Computed values

α-cristobalite SiO2(101) slab with 4.9 single Si–OH groups per square nanometer of surface, reaction O-H* + TiCp(NMe2)3 → O-Ti(C5H5)(NMe2)2* + HNMe2 (first ligand exchange), 1.63 nm² supercell by r2SCAN+rVV10 (remark: this method missed its lab check on barriers; a barrierless path may exist; a higher saddle may lie on the way; includes a rearrangement after desorption; the saddle covers only a later part of the step) => overall kinetic barrier (largest E_later − E_earlier over all pairs of states, counting desorption) 0.25 eV
fluorinated (-111) facet of m-ZrO2 carrying 18.0 F per square nanometre, ligand transfer F* + In(CH3)3 → CH3* + InF(CH3)2, which hands CH3 to a top Zr atom (originally bonded to 5 F and 3 O), 1.33 nm² surface cell by RPBE//r2SCAN+rVV10 (remark: r2SCAN+rVV10 missed its lab check on barriers; a lower path may exist; a more strongly bound state lies off this path; the starting site has a lower form; the surface is metastable, as it has a lower form) => overall barrier height with desorption, max(E_j − E_i) for state j after state i 1.09 eV
outward diffusive transport of F at the mixed Si–Ti termination of Ti5Si3(0001), 2.1 F atoms/nm², from the most stable subsurface site within 2.15 Å of the surface to the most stable surface site by RPBE on rescaled rev-vdW-DF2 geometries (remark: not checked against measurements; not fully relaxed) => overall activation barrier E_a (not ZPE-corrected) 0.35 eV
outward S diffusion at stepped Rh(211), 1.4 S atoms/nm², from the most stable subsurface site within 2.15 Å of the surface to the most stable surface site by rev-vdW-DF2 (remark: not checked against measurements; a host atom moved far off its site; the saddle leads to a state with a displaced host atom) => overall activation barrier E_a (not ZPE-corrected) 0.23 eV
near-surface outward diffusion of atomic N in the Al-terminated Al3Ta(110) slab, 3 N adatoms per cell (4.3 nm⁻²), the most weakly bound one resurfacing from its preferred site at most 2.15 Å deep to its preferred surface site while the rest remain adsorbed by BEEF-vdW on rescaled rev-vdW-DF2 geometries (remark: not checked against measurements) => overall activation barrier E_a (not ZPE-corrected) 1.02 eV
outward boron transport at the (100)-oriented molybdenum surface, 1.3 B atoms/nm², from the most stable subsurface site within 2.15 Å of the surface to the most stable surface site by rev-vdW-DF2 (remark: not checked against measurements; a host atom moved far off its site; metastable, as a structure with a displaced host atom lies lower; the saddle leads to a state with a displaced host atom) => overall activation barrier E_a (not ZPE-corrected) 0.56 eV, zero-point energy correction to the barrier -0.03 eV, rate prefactor ν at 300 °C 9.1e+12 s⁻¹
β-Si3N4(0001) with 6.0 NH2 and 6.0 NH per nm², etch step (*N)2(*NH)SiCl + HCl(g) + H2O(g) → (*N)(*NH)SiCl2 + *NH + H2O(g) (HCl breaking the Si-N back bond (to *N), with H2O as the proton's relay), 1.50 nm² cell by RPBE//r2SCAN+rVV10 (remark: r2SCAN+rVV10 missed its lab check on barriers; a better way to the gas may need less; a higher saddle may lie on the way; a proton is already shared or passed in the adsorbed state) => overall barrier height (greatest energy of any state above any preceding one, desorption steps included) 3.55 eV
Ge(100)-(2×1)-H with singly H-terminated dimer atoms, reaction Ge-H* + SiH(NMe2)3 → Ge-SiH(NMe2)2* + HNMe2 (ligand exchange on a hydrogen-ended surface), 1.28 nm² surface cell by RPBE//r2SCAN+rVV10 (remark: not checked against measurements; includes a rearrangement after desorption) => overall kinetic barrier for reaction and desorption (largest cumulative climb between any state and a later one) 1.41 eV
O diffusion into the Al/Ru-terminated RuAl(110) surface, θ_O = 1.3 atoms/nm², lowest surface minimum → lowest subsurface minimum ≤ 2.15 Å deep by rev-vdW-DF2 (remark: not checked against measurements) => overall activation barrier E_a (not ZPE-corrected) 2.05 eV, zero-point energy correction to the barrier -0.02 eV, rate prefactor ν at 300 °C 7.8e+12 s⁻¹
near-surface outward diffusion of atomic O in the Si-terminated NbSi2(10-12) slab, 1.0 O atoms/nm², from the most stable subsurface site within 2.15 Å of the surface to the most stable surface site by r2SCAN+rVV10 on rescaled rev-vdW-DF2 geometries (remark: not checked against measurements; the saddle leads to a state with a displaced host atom) => overall activation barrier E_a (not ZPE-corrected) 0.10 eV
hydroxylated monoclinic HfO2(001), with 7.6 bridging OH per nm², reaction O-H* + O-Mg(C5H5)* → (O)2Mg* + CpH (later ligand exchange; following O-H* + MgCp2 → O-Mg(C5H5)* + CpH; the grafted Mg is bonded to two O and one OH of the surface), 1.06 nm² supercell by HSE06-D3(BJ)//r2SCAN+rVV10 (remark: r2SCAN+rVV10 missed its lab check on barriers; the path ends above the lowest product, and the step's own rise may be far lower) => overall kinetic barrier (largest E_later − E_earlier over all pairs of states, counting desorption) 2.55 eV
near-surface outward diffusion of atomic N in the Si-terminated NiSi2(111) slab, 3 N adatoms per cell (5.9 nm⁻²), the most weakly bound one resurfacing from its preferred site at most 2.58 Å deep to its preferred surface site while the rest remain adsorbed by RPBE on rescaled rev-vdW-DF2 geometries (remark: not checked against measurements; the layer reconstructs the surface, and other reconstructions may be lower; a whole plane shifted sideways, so it may depend on the slab's size; the saddle leads to a state with a displaced host atom) => overall activation barrier E_a (not ZPE-corrected) 1.24 eV